Calculated properties

| formula | symmetry | case | functional | mean outward shift of the defect site's first shell of neighbours [Å] | largest shift of a host atom [Å] |
|---|---|---|---|---|---|
| TaPtSe2Te2 | P-3m1 | Se(Pt)^{0}, periodic cell with 24 atoms | r²SCAN+rVV10 | 0.140 | 0.142 |